First-principles data

Within HSE06 on r2SCAN geometries, a Zn atom (neighbours O at 1.84, 1.86 and 1.93 Å; nearest metal Zn at 2.73 Å; 2.46 Å from the defect) at an O vacancy (charge +2; the missing O was bonded to 1 In and 3 Zn; nearest metals Zn at 2.0 Å, Zn at 2.2 Å, Zn at 2.5 Å, In at 2.6 Å and In at 3.3 Å) in amorphous In-Zn oxide (In:Zn = 1:5) (remark: such values missed their lab check; a learned potential made the glass) is found to have an electric quadrupole interaction constant C_Q(⁶⁷Zn) of 56.2 MHz and an asymmetry parameter of the nuclear quadrupole interaction of 0.52.
Within r2SCAN with semicore states, a Zn atom (bonded to 4 O at 1.93 to 2.00 Å) in amorphous Ga-Zn oxide (Ga:Zn = 1:1) (defect-free, quenched sample 8) (remark: such values missed their lab check; a learned potential made the glass) is found to have an electric quadrupole interaction constant C_Q(⁶⁷Zn) of 18.2 MHz.
Within LAK on r2SCAN geometries, a Zn atom (bonded to 4 O at 1.94 to 2.10 Å) (the higher in coupling of 2 such) in amorphous In-Zn mixed oxide with a molar In-to-Zn ratio of 1:3 (quenched structure 5, no defects) (remark: such values missed their lab check; a learned potential made the glass) is found to have an electric quadrupole interaction constant C_Q(⁶⁷Zn) of -20.0 MHz.
Within r2SCAN with semicore states, a Zn atom (bonded to 5 O at 1.95 to 2.09 Å) in amorphous In-Ga-Zn oxide (In:Ga:Zn = 2:1:2) (defect-free, quenched sample 5) (remark: such values missed their lab check; a learned potential made the glass) is found to have an electric quadrupole interaction constant C_Q(⁶⁷Zn) of -6.1 MHz.
Within DFT-r2SCAN, a Zn atom (bonded to 5 O; 2.67 Å from the defect) at interstitial H (charge -1; as H on metal; nearest metals In at 1.9 Å, In at 2.0 Å, Zn at 2.7 Å, In at 2.9 Å and In at 3.5 Å) in amorphous In-Zn mixed oxide with a molar In-to-Zn ratio of 5:1 (remark: such values missed their lab check; a learned potential made the glass; usually not the lowest form at this charge; includes a lasting rearrangement of the glass) is found to have an electric quadrupole interaction constant C_Q(⁶⁷Zn) of -17.4 MHz and an asymmetry parameter of the nuclear quadrupole interaction of 0.78.
Within DFT-r2SCAN, a Zn atom (bonded to 4 O; 3.15 Å from the defect) at an O vacancy holding one H (charge +1; as H on metal; the missing O was bonded to 3 In and 1 Zn; nearest metals In at 2.0 Å, In at 2.1 Å, Zn at 2.5 Å, In at 2.6 Å and Zn at 3.2 Å) in amorphous In-Ga-Zn oxide (In:Ga:Zn = 2:1:3) (remark: such values missed their lab check; a learned potential made the glass) is found to have an electric quadrupole interaction constant C_Q(⁶⁷Zn) of -12.8 MHz and an asymmetry parameter of the nuclear quadrupole interaction of 0.30.
Within DFT-r2SCAN, a Zn atom (with a share of the trapped electrons; neighbours O at 1.98, 2.00 and 2.01 Å; nearest metal In at 2.58 Å; 1.82 Å from the defect) at an O vacancy (charge 0; the missing O was bonded to 2 In and 2 Zn; nearest metals In at 1.8 Å, Zn at 1.8 Å, Zn at 2.5 Å, In at 2.7 Å and Zn at 3.1 Å) in amorphous In-Zn mixed oxide with a molar In-to-Zn ratio of 1:2 (remark: such values missed their lab check; a learned potential made the glass) is found to have an electric quadrupole interaction constant C_Q(⁶⁷Zn) of -11.8 MHz and an asymmetry parameter of the nuclear quadrupole interaction of 0.78.
Within DFT-r2SCAN, a Zn atom (bonded to 3 O; to 4 O without the defect; 1.54 Å from the defect) at an O vacancy (charge 0; the missing O was bonded to 2 Ga and 2 Zn; nearest metals Ga at 1.5 Å, Zn at 1.5 Å, Ga at 1.9 Å, Zn at 2.9 Å and Ga at 3.5 Å) in amorphous Ga-Zn oxide (Ga:Zn = 1:2) (remark: such values missed their lab check; a learned potential made the glass) is found to have an electric quadrupole interaction constant C_Q(⁶⁷Zn) of -11.4 MHz and an asymmetry parameter of the nuclear quadrupole interaction of 0.74.
A Zn atom (bonded to 4 O and 1 H; to 4 O without the defect; 1.77 Å from the defect) at an O vacancy holding one H (charge -1; as H on metal; the missing O was bonded to 1 Ga and 3 Zn; nearest metals Ga at 1.7 Å, Zn at 1.8 Å, Zn at 2.3 Å, Zn at 2.6 Å and Zn at 3.1 Å) in amorphous Ga-Zn mixed oxide with a molar Ga-to-Zn ratio of 1:5 was studied in HSE06 on r2SCAN geometries (remark: such values missed their lab check; a learned potential made the glass; it may ionize in a larger cell; metals trap two of the electrons, and in HSE06 such forms are almost never as stable as charge +1; the sign means little, as η is near 1), where its electric quadrupole interaction constant C_Q(⁶⁷Zn) equals -24.3 MHz.
A Zn atom (bonded to 4 O; 2.90 Å from the defect) at an O vacancy holding one H (charge +1; as H on metal; the missing O was bonded to 4 Zn; nearest metals Zn at 2.0 Å, Zn at 2.0 Å, Zn at 2.9 Å, Zn at 2.9 Å and Zn at 3.3 Å) in amorphous In-Ga-Zn oxide (In:Ga:Zn = 1:3:6) was studied in HSE06 on r2SCAN geometries (remark: such values missed their lab check; a learned potential made the glass; the sign means little, as η is near 1), where its electric quadrupole interaction constant C_Q(⁶⁷Zn) equals 24.4 MHz.
A Zn atom (bonded to 4 O at 1.89 to 2.25 Å) in amorphous Ga-Zn oxide (Ga:Zn = 2:1) (defect-free, quenched sample 7) was studied in r2SCAN with semicore states (remark: such values missed their lab check; a learned potential made the glass), where its electric quadrupole interaction constant C_Q(⁶⁷Zn) equals 43.3 MHz.
Within LAK on r2SCAN geometries, a Zn atom (with a share of the trapped electrons; neighbours O at 2.02, 2.02 and 2.04 Å; nearest metal In at 2.75 Å; 1.69 Å from the defect) at an O vacancy (charge 0; the missing O was bonded to 3 In and 1 Zn; nearest metals Zn at 1.7 Å, In at 2.0 Å, In at 2.2 Å, In at 2.8 Å and Zn at 3.0 Å) in non-crystalline In–Ga–Zn oxide with [In]:[Ga]:[Zn] = 5:1:3 (remark: such values missed their lab check; a learned potential made the glass; it may ionize in a larger cell) is found to have an electric quadrupole interaction constant C_Q(⁶⁷Zn) of 12.0 MHz and an asymmetry parameter of the nuclear quadrupole interaction of 0.72.
Within HSE06 on r2SCAN geometries, a Zn atom (bonded to 4 O; to 5 O without the defect; 1.73 Å from the defect) at an O vacancy with one H 4.0 Å away (charge -1; as H on metal; the missing O was bonded to 2 In and 1 Ga; the metals nearest to the vacant site are Zn at 1.7 Å, In at 2.0 Å, In at 2.5 Å, Zn at 3.0 Å and Ga at 3.5 Å) in InGaZnO4 (amorphous, quench rate = 270 K/ps) (remark: such values missed their lab check; a learned potential made the glass; it may ionize in a larger cell; metals trap two of the electrons, and in HSE06 such forms are almost never as stable as charge +1) is found to have an electric quadrupole interaction constant C_Q(⁶⁷Zn) of -21.5 MHz.
Within HSE06 on r2SCAN geometries, a Zn atom (bonded to 4 O; 3.39 Å from the defect) at an O vacancy holding one H (charge +1; as H on metal; the missing O was bonded to 1 In and 2 Zn; nearest metals Zn at 1.8 Å, In at 2.1 Å, Zn at 2.4 Å, Zn at 3.4 Å and Zn at 3.5 Å) in amorphous In-Zn oxide (In:Zn = 1:1) (remark: such values missed their lab check; a learned potential made the glass; the structure isn't a minimum in HSE06) is found to have an electric quadrupole interaction constant C_Q(⁶⁷Zn) of -30.4 MHz.
Within HSE06 on r2SCAN geometries, a Zn atom (bonded to 5 O; to 4 O without the defect; 1.85 Å from the defect) at an O vacancy (charge +2; the missing O was bonded to 2 In and 2 Zn; nearest metals Zn at 1.8 Å, In at 2.3 Å, In at 2.3 Å, Zn at 2.8 Å and Ga at 3.3 Å) in non-crystalline In–Ga–Zn oxide with [In]:[Ga]:[Zn] = 1:1:2 (remark: such values missed their lab check; a learned potential made the glass) is found to have an electric quadrupole interaction constant C_Q(⁶⁷Zn) of -18.2 MHz.
A Zn atom (bonded to 4 O; to 5 O without the defect; 2.24 Å from the defect) at an O vacancy holding one H (charge +1; as H on metal; the missing O was bonded to 3 In and 1 Zn; nearest metals In at 2.0 Å, Zn at 2.2 Å, In at 2.2 Å, In at 2.7 Å and Zn at 3.3 Å) in amorphous In-Zn mixed oxide with a molar In-to-Zn ratio of 2:1 was studied in HSE06 on r2SCAN geometries (remark: such values missed their lab check; a learned potential made the glass), where its electric quadrupole interaction constant C_Q(⁶⁷Zn) equals 27.1 MHz.
A Zn atom (bonded to 4 O; 3.14 Å from the defect) at interstitial H (charge -1; as a hydroxyl; nearest metals Zn at 2.6 Å, In at 2.7 Å, Ga at 2.8 Å, In at 2.9 Å and In at 2.9 Å) in non-crystalline In–Ga–Zn oxide with [In]:[Ga]:[Zn] = 5:1:6 was studied in LAK on r2SCAN geometries (remark: such values missed their lab check; a learned potential made the glass; it may ionize in a larger cell; metals trap two of the electrons, and in HSE06 such forms are almost never as stable as charge +1), where its electric quadrupole interaction constant C_Q(⁶⁷Zn) equals 11.2 MHz.
Within LAK on r2SCAN geometries, a Zn atom (bonded to 4 O; 3.81 Å from the defect) at interstitial H (charge -1; as H on metal; nearest metals Zn at 1.7 Å, Ga at 1.9 Å, Zn at 2.4 Å, Ga at 2.5 Å and In at 3.4 Å) in non-crystalline In–Ga–Zn oxide with [In]:[Ga]:[Zn] = 1:2:1 (remark: such values missed their lab check; a learned potential made the glass; usually not the lowest form at this charge) is found to have an electric quadrupole interaction constant C_Q(⁶⁷Zn) of 35.0 MHz.
Within HSE06 on r2SCAN geometries, a Zn atom (bonded to 4 O; 3.58 Å from the defect) at an O vacancy (charge 0; the missing O was bonded to 3 In and 1 Ga; nearest metals In at 1.9 Å, In at 2.1 Å, In at 2.3 Å, Ga at 2.9 Å and Zn at 3.3 Å) in non-crystalline In–Ga–Zn oxide with [In]:[Ga]:[Zn] = 3:1:2 (remark: such values missed their lab check; a learned potential made the glass) is found to have an electric quadrupole interaction constant C_Q(⁶⁷Zn) of 13.4 MHz.